First-principles data

PBEsol predicts that BrI2InPb (Cm, No. 8) has a highest zone-centre vibration of the computed cell of 129.6 cm⁻¹.